When InSbO$_{4}$ (space group #113) is calculated with LAK, the calculated offset of the lowest direct bandgap above the fundamental bandgap in the LAK meta-GGA is 0.00 eV.